Computed values

1. a free-standing (110) film of 2 cation layers cut from tetragonal (P42/nmc) ZrO2, indexed on a 3.6 × 3.6 × 5.2 Å cell, bare, held to its symmetry: r²SCAN+rVV10 (remark: not checked against measurements; keeps its phase only while its symmetry is held; the k-mesh can miss a band edge) mean electron affinity χ of the two faces, referenced to the bulk conduction band minimum 2.90 eV
2. a-InGaZnO$_4$ model prepared by cooling at 270 K/ps, O atom (bonded to 1 In, 1 Ga and 1 Zn; 3.19 Å from the defect) at interstitial H (charge -1; as H on metal; nearest metals In at 1.8 Å, Zn at 2.0 Å, Zn at 2.5 Å, Ga at 3.2 Å and Zn at 3.2 Å): LAK on r²SCAN geometries (remark: such values missed their lab check; a learned potential made the glass; usually not the lowest form at this charge; includes a lasting rearrangement of the glass) oxygen-17 quadrupolar coupling C_Q -4.33 MHz
3. two-atom system of uncharged Sc and Mn in free space, lowest-energy electronic solution found: scalar-relativistic r²SCAN energy of the highest occupied orbital at an internuclear distance of 1.1 Å -3.14 eV, energy of the highest occupied orbital at an internuclear distance of 1.2 Å -2.48 eV, energy of the highest occupied orbital at an internuclear distance of 1.3 Å -3.00 eV, energy of the highest occupied orbital at an internuclear distance of 1.4 Å -3.14 eV, energy of the highest occupied orbital at an internuclear distance of 1.5 Å -3.29 eV, energy of the highest occupied orbital at an internuclear distance of 1.6 Å -2.96 eV
4. dehydrated amorphous SiO$_2$ with strained, exposed Si sites and 1.4 free OH/nm², C atom (in CH3; bonded to 3 H, and to Si of the surface) of reacted HfCp2Me2 (split into C11H13Hf (on O) and CH3 (on Si)), adsorbed at a surface density of 0.69 × 10¹⁴ per cm²: r²SCAN ΔSCF on r²SCAN+rVV10 geometries (remark: its lab check passed, but had no case like this; one small patch, and a learned potential made the glass; the surface is metastable, as it has a lower form; other products may be lower) C 1s XPS binding energy referred to the vacuum level of the surface before adsorption and calibrated to a single measured peak 289.99 eV
5. amorphous HfO$_2$ with 6.7 F atoms/nm², C atom (bonded to 3 H and N; one of 2 alike) of intact adsorbed SiMe3(NMe2), adsorbed at a surface density of 0.84 × 10¹⁴ per cm²: r²SCAN+rVV10 (remark: one small patch, and a learned potential made the glass; the surface is metastable, as it has a lower form) carbon–hydrogen bond length 1.09 Å, carbon–nitrogen bond length 1.49 Å, vertical offset Δz from the highest non-H atom of the pre-adsorption surface -0.5 Å
6. Ta [#229], Cl interstitial migration: r²SCAN + harmonic transition-state theory (remark: not checked against measurements; most of the impurity would be trapped at vacancies, so a measured diffusivity would be lower) common logarithm of the diffusion constant in m² s⁻¹ at 100 °C -21.6, common logarithm of the diffusion constant in m² s⁻¹ at 400 °C -15.0, common logarithm of the diffusion constant in m² s⁻¹ at 800 °C -12.0, diffusion E$_a$ (local Arrhenius slope, 400 °C) 1.09 eV, log₁₀[D₀/(m² s⁻¹)] at 400 °C -6.8
7. gaseous Al(iPr), name: isopropylaluminium: ωB97M-V//ωB97X-D3(BJ) ΔE$_{relax}$ (cation, neutral geometry → cation geometry) -0.20 eV
8. parallel bilayer of PtS2 on H-MoTe2 in AbA BcA stacking, site order bottom to top, uppercase = anion, coherently strained layers: rev-vdW-DF2 with spin-orbit coupling (remark: not checked against measurements) VBM energy at K with the top-side vacuum level set to zero -5.460 eV, share of the VBM partial charge density in layer 1 from the bottom 100 %, share of the VBM partial charge density in layer 2 from the bottom 0.00 %, conduction band edge E$_c$ at 0.73 of the Γ–K distance from the zone center, relative to the vacuum level on the upper side -4.774 eV, layer 1 character of the conduction-band minimum (bottom layer = 1) 16 %, layer 2 character of the conduction-band minimum (bottom layer = 1) 84 %
9. 2H-S$_2$W, C substitutional on S adjacent to a vacancy on the W sublattice, 2H polytype, at the measured lattice, charge 0, atom: S with 1 C at 1.80 Å and 2 W at 2.44 to 2.49 Å, 1.6 Å from the defect: HSE06 ΔSCF on r²SCAN geometries (remark: such values missed their lab check, which had only other elements) S 2p XPS chemical shift relative to the defect-free host 1.07 eV
10. Ru(0001) (clean surface), Cl atom (bonded to 3 Ru of the surface) of reacted SiMe3Cl (split into C3H9Si (on Ru) and Cl (on Ru)), adsorbed at a surface density of 0.99 × 10¹⁴ per cm²: PBEsol ΔSCF on r²SCAN+rVV10 geometries (remark: not checked against measurements; other products may be lower) core-level Cl 2p3/2 binding-energy shift (relative to Cl bonded to Si in gaseous SiMe3Cl, after adding the adsorbate-free surface's work function) -1.11 eV
11. B$_2$Co$_3$Zr [#191], r2SCAN-relaxed structure: r²SCAN+SOC (remark: the lattice has imaginary phonons at 295 K in one or more functionals) ρλ along the a axis at constant λ 23.0 ×10⁻¹⁶ Ω m², (ρ₀λ)_c, constant mean free path 5.03 ×10⁻¹⁶ Ω m², resistivity-mean free path product ρλ in the constant-λ approximation (from the orientationally averaged conductivity) 10.5 ×10⁻¹⁶ Ω m²
12. clean GaP(110) with adsorbed NH$_3$, non-dissociative adsorption, θ = 0.80 nm⁻²: r²SCAN+rVV10 (remark: this method missed its lab check) adsorption energy (negative if bound) -1.47 eV
13. elementary step Ta(NH$_3$)Cl$_3$* → Ta(HCl)(NH$_2$)Cl$_2$* on the N termination of ε-TaN(10$\bar{1}$1): rev-vdW-DF2 (remark: this method puts whole depositions too far uphill) reaction energy relative to isolated adsorbed species, without coadsorbate interactions 1.34 eV
14. CoSi$_2$ [#225], Re interstitial defect: DFT-r2SCAN Ω$_{rel}$ (supercell size: 192 sites) 11.9 Å^3, distance from the point-defect atom to the closest silicon atom 2.46 Å, QTAIM charge of the Re defect atom -0.70 e
15. one He atom on free-standing monolayer h-BN with a triangular nine-atom hole (six B and three N) whose 9 rim atoms each carry one H, saddle-point configuration for penetration: r²SCAN+rVV10 ω$_{max}$ of the guest (harmonic, fixed sheet) 135 cm⁻¹, imaginary frequency along the path in the rigid-sheet approximation 118 cm⁻¹
16. Ti(CH3CH(CH3)O)4 adsorbed on Si-terminated C54-TiSi2(111) precovered with 8.8 Si per nm², cell cross-section 1.82 nm^2: rev-vdW-DF2 (remark: the search may have missed a lower arrangement of the layer) closest O(ads)–Si(surf) contact 1.80 Å, longest C-C bond length in the adsorbate 1.52 Å, longest intra-adsorbate Ti-O bond length 2.02 Å, longest intra-adsorbate C-O bond length 1.51 Å
17. H* on Al-terminated RuAl(100) with CH$_3$* preadsorbed at a coverage of 5.6 nm⁻², cell cross-section 1.07 nm^2: r²SCAN+rVV10//rev-vdW-DF2 (remark: the same calculation in rev-vdW-DF2 missed its lab check on clean surfaces) energy of formation from H$_2$(g) -0.38 eV, weakening of adsorption relative to the clean surface (positive if weaker) -0.28 eV
18. gas-phase reaction CH3C(CH3)NCCH → CH3CNCCH + CH3: rev-vdW-DF2//PBE0-D3(BJ) (remark: not checked against measurements) enthalpy of reaction at 298 K 376.4 kJ/mol
19. gas-phase dissociation ZnEtPh → ZnPh + C2H5: PBE0-D3(BJ)//ωB97X-D3(BJ) (remark: not checked against measurements) 0 K bond dissociation energy 2.74 eV
20. the gas-phase reaction BMe3 + HF → BMe2F + CH4: ωB97M-V//PBE0-D3(BJ) (remark: not checked against measurements; the barrier from the reactants' complex may be much higher) enthalpy of activation at 298 K (one step, relative to separated reactants) 71.7 kJ/mol, single-step activation free energy from separated reactants at 298 K and 1 bar 118 kJ/mol, single-step activation free energy from separated reactants at 500 K and 1 bar 147 kJ/mol, single-step activation free energy from separated reactants at 700 K and 1 bar 176 kJ/mol
21. gas-phase reaction WCl5 + SiF(OSiH3)3 → WCl4F + SiCl(OSiH3)3, second reactant: a molecular model of a fluoride; surface modeled: silica: transition-state theory with Eckart tunneling on r²SCAN-D4//ωB97X-D3(BJ) (remark: not checked against measurements; strong spin-orbit coupling is left out) log10 k$_{HPL}$ at 100 °C (k in cm³/molecule/s) -26.6, log10 k$_{HPL}$ at 200 °C (k in cm³/molecule/s) -24.4, log10 k$_{HPL}$ at 300 °C (k in cm³/molecule/s) -22.9, log10 k$_{HPL}$ at 400 °C (k in cm³/molecule/s) -21.8
22. ScRh3C [Pm-3m]: r²SCAN + Boltzmann transport with electron-phonon scattering (remark: this method missed its lab check on Hall coefficients for a constant mean free path; its Fermi surface is small, so slight doping could change this greatly) ordinary Hall coefficient R$_0$ in the weak-field limit at 295 K (negative for electron-like carriers) 225 ×10⁻¹⁰ m³/C, phonon-limited μ$_H$(295 K) 270 cm²/(V s)
23. Ti(CH$_3$)Cl adsorbed on the N/Ti-terminated TiN(100) surface: rev-vdW-DF2 Ti–Cl bond length in the adsorbate 2.33 Å
24. the reaction AlH3(N(CH3)3)* → AlH3* + N(CH3)3* on Al/Ni-terminated NiAl(110) precovered with 4.3 CO per nm², 0.94 nm² cell: r²SCAN+rVV10//rev-vdW-DF2 (remark: the same calculation in rev-vdW-DF2 missed its lab check on clean surfaces' barriers) E$_a$ from the adsorbed reactant 0.99 eV, apparent activation energy relative to the gas-phase reactant -1.46 eV
25. gas-phase dissociative electron attachment e⁻ + Rh(EtCp)(C2H4)2 → Rh(EtCp)(C2H4)⁻ + C2H4: PBE0-D3(BJ)//ωB97X-D3(BJ) (remark: not checked against measurements) thermochemical onset at 0 K 0.75 eV
26. Al$_2$O$_3$/Al$_{0.25}$Ga$_{0.75}$N(0001) interface with a nearby oxygen vacancy, z = 1.1 Å into the a-Al$_2$O$_3$ from interface 1, Al$_{0.25}$Ga$_{0.75}$N Ga face (0001) against amorphous Al$_2$O$_3$, coordinated by 2 Al and 1 Ga: HISS (remark: one site in one model; a lower structure may be missing; the same calculation in HSE06 missed its lab check) spacing of the (q/q−1) and (q+1/q) charge transition levels, U_eff = ε(q/q−1) − ε(q+1/q), at q = +1 0.11 eV
27. NHN* → N$_2$* + H* on Ni(111): harmonic transition-state theory on RPBE//rev-vdW-DF2 log10(k$_1$/s⁻¹), forward step, T = 200 °C 5.7, log10(k$_1$/s⁻¹), forward step, T = 300 °C 7.0, log10(k$_1$/s⁻¹), forward step, T = 400 °C 7.9, log10 k$_b$ (s⁻¹ per site, unit coverages) at 300 °C -5.2
28. Ni(CH$_2$CHCH$_2$)$_2$* → Ni(CH$_2$CHCH$_2$)* + CH$_2$CHCH$_2$* on Ni-terminated δ-Ni$_2$Si(100) (b < a < c): rev-vdW-DF2 (remark: this method puts whole depositions too far uphill) reaction energy relative to isolated adsorbed species, without coadsorbate interactions -0.52 eV
29. diamond-cubic Ge [#227], Li interstitial defect, defects of charge +1 at 1×10²⁰ cm⁻³, 300 K, single-mode relaxation time approximation, no scattering by free electrons or holes: r²SCAN + T-matrix and Boltzmann transport (remark: this method missed its lab check on dopants that give free carriers) phonon frequency at 50% thermal conductivity accumulation 1.4 THz, MFP at the 50% point of the phonon thermal conductivity accumulation function 450 nm
30. CH$_3$O* → HCHO* + H* on Cu(111): optB88-vdW//rev-vdW-DF2 (remark: the same calculation in rev-vdW-DF2 missed its lab check) E$_a$ from the adsorbed reactant 1.33 eV
31. AlPt [#198], freestanding 0.24 nm thick membrane with (100) surface orientation, made, 2 atomic layers, both surfaces Al/Pt-terminated and cut 0.92 Å above the next Al/Pt plane, T = 300 K, transport along the higher-conductivity in-plane <100> direction: PBEsol + non-self-consistent spin-orbit coupling on rescaled r²SCAN geometries (remark: not checked against measurements) ballistic conductance divided by width (G$_b$/W) 4.02 G₀/nm, ballistic conductance normalised to cross-sectional area 1.28 ×10¹⁵ S/m², specific ballistic conductance (G/A) divided by its bulk value 6.47, σ/σ$_{bulk}$ (same constant τ) 13.1
32. La-doped wurtzite AlN with La on 8.33% of cation sites, (0001) film, equibiaxial strain -3%, one SQS realization (Al$_{44}$La$_4$N$_{48}$), lowest unconstrained path found for polarization switching in 48 f.u.: HSE06 on r²SCAN+rVV10 geometries (remark: not checked against measurements) energy barrier for polarization reversal 52.3 meV per formula unit